formula, symmetry, method, E_form [eV/atom]
ScCo2Al, Fm-3m, r2SCAN, -0.42